{"compound": "SiH(NMe2)3 adsorbed on Ge(100)-(2×1), with one H on each dimer atom", "system": "adsorbed without dissociation, 0.78/nm²", "method": "r2SCAN+rVV10", "remark": "not checked against measurements", "adsorption energy (negative if bound) [eV]": -0.62}
{"compound": "SiI4 adsorbed on the amorphous HfO2 surface carrying 6.7 OH per square nanometre", "system": "adsorbed without dissociation, 0.84/nm²", "method": "rev-vdW-DF2//r2SCAN+rVV10", "remark": "not checked against measurements; one small patch, and a learned potential made the glass; at best metastable, as a reacted form is lower in r2SCAN+rVV10", "adsorption energy (negative if bound) [eV]": -1.18}
{"compound": "AlCpCl2 adsorbed on Al/Ir-terminated IrAl(110)", "method": "rev-vdW-DF2", "remark": "this method missed its lab check", "adsorption energy E_ads (negative = bound) [eV]": -3.14, "formation energy relative to Al(s), CH4(g), HCl(g) and H2(g) [eV]": 0.52}
{"compound": "AlMe2(OiPr) adsorbed on α-quartz SiO2(0001) with 9.7 geminal silanols per nm²", "system": "adsorbed without dissociation, 0.70/nm²", "method": "ωB97M-V//r2SCAN+rVV10", "remark": "the same calculation in r2SCAN+rVV10 missed its lab check; counts from the monomer, though the vapour can be largely dimers", "adsorption energy (negative if bound) [eV]": -1.47}
{"compound": "clean monoclinic ZrO2(-111) substrate after WF6 adsorption", "system": "adsorbed without dissociation, 0.75/nm²", "method": "RPA+rSE@PBEsol//r2SCAN+rVV10", "remark": "not checked against measurements; at best metastable, as a reacted form is lower in r2SCAN+rVV10", "adsorption energy (negative if bound) [eV]": -2.25}
{"compound": "CH3CH2OH adsorbed on Mo(110)", "method": "rev-vdW-DF2", "remark": "this method missed its lab check", "adsorption energy E_ads (negative = bound) [eV]": -0.92, "formation energy (gas-phase references: CH4, H2O, H2) [eV]": 0.74}
{"compound": "NbCl5 adsorbate on NH2/NH-terminated β-Si3N4(0001) (6.0 NH2 nm⁻², 6.0 NH nm⁻²)", "system": "adsorbed without dissociation, 0.67/nm²", "method": "RPBE-D3//r2SCAN+rVV10", "remark": "not checked against measurements", "adsorption energy (negative if bound) [eV]": -1.32}
{"compound": "CF4 adsorbed on amorphous Al2O3 (F: 7.2 nm⁻²)", "system": "adsorbed without dissociation, 0.90/nm²", "method": "ωB97M-V//r2SCAN+rVV10", "remark": "not checked against measurements; one small patch, and a learned potential made the glass; the surface is metastable, as it has a lower form", "adsorption energy (negative if bound) [eV]": -0.39}
{"compound": "SiHCl3 adsorbed on TiN(111), with a full layer of O in the places of the next N, and H on one O in three", "system": "coverage 1.08 per nm², intact", "method": "vdW-DF2", "remark": "not checked against measurements; an idealized termination", "adsorption energy (negative if bound) [eV]": -0.48}
{"compound": "atomic chlorine on the aluminum/nickel-terminated NiAl(110) surface precovered with oxygen at 8.5 atoms/nm²", "system": "in-plane cell area 0.94 nm²", "method": "optB88-vdW//rev-vdW-DF2", "remark": "the same calculation in rev-vdW-DF2 missed its lab check on clean surfaces; the surface itself rearranges; the layer rearranges into a higher form than its reference, and a lower one may exist", "adsorption energy E_ads (negative = bound) [eV]": -3.16, "ΔE_ads relative to the clean surface (positive = weaker adsorption) [eV]": 0.12}
{"compound": "HNMe2 adsorbed on fluorinated wurtzite ZnO(10-10), with 11.9 F per nm²", "system": "adsorbed without dissociation, 0.75/nm²", "method": "r2SCAN+rVV10", "remark": "not checked against measurements; the surface is metastable, as it has a lower form; a bond of the surface opens", "adsorption energy (negative if bound) [eV]": -1.55}
{"compound": "AlMe2Cl adsorbed on Si0.5Ge0.5(100), with OH on each dimer's Si and H on its Ge, on alternate sides of the row", "system": "adsorbed without dissociation, 0.82/nm²", "method": "HSE06-D3//r2SCAN+rVV10", "remark": "not checked against measurements; one random arrangement of the alloy; counts from the monomer, though the vapour can be largely dimers", "adsorption energy (negative if bound) [eV]": -1.65}